Q: What does r2SCAN meta-GGA give for an O atom (bonded to 2 In and 2 Ga; 3.27 Å from the defect) at an O vacancy (charge 0; the missing O was bonded to 1 In, 1 Ga and 2 Zn; nearest metals Ga at 1.5 Å, Zn at 1.7 Å, In at 2.3 Å, Zn at 2.6 Å and Zn at 3.3 Å) in amorphous InGaZnO4 (remark: not checked against measurements; a learned potential made the glass; with the core hole its sign may differ)?
A: The initial-state O 1s core-level binding energy shift relative to the O average in the defect-free film is 0.02 eV and the O 1s binding energy shift without final-state effects, relative to the same atom in the absence of the defect is 0.12 eV.

Q: What does r2SCAN on r2SCAN+rVV10 geometries give for a Mo atom (in C12H31MoN4; bonded to 4 N, and to O of the surface) of reacted Mo(NtBu)2(NMe2)2 (turned into C12H31MoN4 (with H from the slab, on O)) on amorphous SiO2 with 4.1 OH groups/nm² (surface coverage 0.34 nm⁻²) (remark: one small patch, and a learned potential made the glass; the surface is metastable, as it has a lower form; other products may be lower)?
A: The ground-state q_Bader(Mo) is 2.29 e, the Bader charge on Mo in the core-hole state, including the charge of the hole is 1.96 e and the adsorbate Bader electron gain in the core-hole state (overstates charge transfer) is 0.14.